Computed values

Q: What does HSE06 hybrid DFT give for Zn4SSe3 (space group P3m1) (at 3 GPa) (remark: without LO-TO splitting)?
A: The highest zone-center phonon frequency is 331 cm-1.